DFT results

AM05 gives a neutral Vac_Si center in beta-Si3N4 (28-atom cell, Si-rich) (remark: doubtful: it includes the strain energy of another functional's geometry) a formation energy of 11.64 eV.

DFT (PBEsol) gives the (110) surface of HfZrNbN3 (I4mm) (8.9 Å film) a density of states within about 0.2 eV of the Fermi level of 0.360 states/eV per atom.

r2SCAN+D3(BJ) gives an ultrathin sheet of NbWS3Se (Cm, no. 8) (1 layer) a density of states within about 0.2 eV of the Fermi level of 0.388 states/eV per atom.

r2SCAN meta-GGA gives Bi substituting for Se in a sheet of WSSe (25% Bi) a height between the outermost atoms of 3.736 Å, a mean distance from the doped site to its 3 nearest neighbours of 2.877 Å and a change in area per atom of 0.435 %.

DFT (PBEsol) gives a (1 0 0)-oriented surface of TaNbN (P4/nmm, no. 129) (7.8 Å film) a surface energy of 2.68 J/m2.

DFT (PBEsol) gives a (11-20)-oriented surface of Si4C (R3m, no. 160) (3.5 Å film) an electron affinity of 4.50 eV.

LAK gives InAlO3 (Imma) (remark: doubtful: it includes the strain energy of another functional's geometry) a formation energy of -2.57 eV/atom.

DFT-LDA gives a neutral Sb_Te center (next to 3 Ga) in Ge2SbGaTe5 (P3m1, no. 156) (36-atom cell) a density of states within about 0.4 eV of the Fermi level of 0.251 states/eV per atom.

DFT (PBEsol) predicts that the (10-10) surface of ZrS (P63/mmc) (8.7 Å film) has a surface energy of 1.43 J/m2.

PET-OMat-S (machine-learned potential) gives a neutral Vac_Se center (next to 3 Pt) in TiPtSe4 (P-3m1, no. 164) (24-atom cell, from the pure elements) (remark: doubtful: it includes the strain energy of another functional's geometry) a formation energy of 1.53 eV.

DFT (PBE) predicts that a (0 0 1)-oriented surface of BiSb (P2/c, no. 13) (6.4 Å film) (remark: doubtful: the gap is so narrow that the bands may be crossed or inverted) has a calculated band gap of 0.13 eV.

r2SCAN+D3(BJ) gives an ultrathin sheet of Sn3S2Se4 (C2/m, no. 12) (1 layer) an ionization potential of 6.42 eV.

PET-OMat-S (machine-learned potential) predicts that HfZrSSe3 (C2/m, no. 12) (remark: doubtful: it includes the strain energy of another functional's geometry) has a formation energy of -1.40 eV/atom.

When bulk Sb2Se3 (orthorhombic, Pnma) is measured, the smallest direct gap is 1.17 eV (298 K). optB88-vdW predicts that an ultrathin sheet of antimonselite (Sb2Se3) (2 layers) has a calculated smallest direct gap of 0.893 eV.

DFT (PBEsol) gives a neutral B_i center in B20 PtAl (32-atom cell, Al-rich) a formation energy of 2.67 eV.

r2SCAN+D3(BJ) predicts that a Cd_Na center (9-fold site) in hexagonal Na3Sb (1 in 18) (remark: doubtful) has a net spin moment of the cell of 0.239 μB and a largest spin moment on one atom of 0.013 μB.

PBE0@PBE gives a (0 1 0)-oriented surface of Ga5P2As2Sb (Cm, no. 8) (4.0 Å film) a calculated smallest direct gap of 3.058 eV.

WC predicts that a neutral Al_Sc center in C15 ScAl2 (Fd-3m, no. 227) (24-atom cell) has a density of states within about 0.4 eV of the Fermi level of 0.514 states/eV per atom.

HSE06@PBE predicts that AlBN2 (P3m1, no. 156) has a calculated smallest direct gap of 6.545 eV.

DFT (PBEsol) predicts that PtNi4Al5 (P4/mmm, no. 123) has a volume of 12.2 Å³/atom.

r2SCAN+D3(BJ) gives TaWSe4 (P-3m1, no. 164) a density of states within about 0.4 eV of the Fermi level of 0.341 states/eV per atom.

When W (Im-3m) is measured, the band gap is 0 eV (a metal, no gap). MS2 predicts that W has a calculated band gap of 0.00 eV.

PW91 predicts that a (0 1 0)-oriented surface of SnGeTe2 (Cm, no. 8) (8.5 Å film) has a calculated band gap of 0.47 eV.

Experimentally, bulk AuGa2 (CaF2 type, Fm-3m) has a band gap of 0 eV (a metal, no gap). DFT (PBE) gives a (1 1 0)-oriented surface of fluorite-type AuGa2 (4.4 Å film) a calculated band gap of 0.00 eV.

HSE06@PBE predicts that a (1 0 0)-oriented surface of Rb2S3 (Cmc2_1, no. 36) (11.3 Å film) has a calculated smallest direct gap of 2.411 eV.

DFT (PBE) predicts that a (1 0 0)-oriented surface of LiBeAs (P4/nmm, no. 129) (5.6 Å film) has an ionization potential of 4.24 eV.

DFT (PBEsol) predicts that a (11-20)-oriented surface of SnSiGe2 (R3m, no. 160) (8.2 Å film, hydrogen-capped) has a calculated band gap of 1.00 eV.

DFT (PBEsol) gives a (1 0 0)-oriented surface of NbGeSb (P4/nmm, no. 129) (9.2 Å film) a density of states within about 0.2 eV of the Fermi level of 0.667 states/eV per atom.

DFT (PBE) gives the (110) surface of Heusler FeCo2In (Fm-3m) (4.2 Å film) a work function of 4.25 eV.

DFT (PBE) predicts that a Cu_Mg center (site 2 of 2) in Mg3FeB8 (Cmmm, no. 65) (1 in 6) has a density of states within about 0.4 eV of the Fermi level of 0.337 states/eV per atom, a spin polarisation near the Fermi level of -8.97 %, a net spin moment of the cell of 3.034 μB and a largest spin moment on one atom of 1.634 μB.

SevenNet-0 (machine-learned potential) predicts that Ca4Sb2Se (P-6m2) (remark: doubtful: it relaxed to a cell whose proportions differ from the given one's by over 8%) has a formation energy of -1.20 eV/atom.

DFT (PBEsol) gives the (11-20) surface of ScZn2Te3H (P-6m2) (3.9 Å film) a distance between the film's outermost nuclei of 2.867 Å and a shortest distance between two atoms of 2.002 Å.